Calculated properties

| formula | space group | case | functional | result |
|---|---|---|---|---|
| ZnNiMnO4 | P4322 | temperature: 300, grain: 20 | Boltzmann equation in PET-OMat, on a structure that the potential relaxed and DFT didn't | orientationally averaged lattice thermal conductivity κ_lat with grain-boundary scattering (d = 20 nm, T = 300 K, ML potential, BTE) 3.95 W m-1 K-1 |
| Pt5InP | P4/mmm | (112) surface | r2SCAN | vacuum work function 5.16 eV |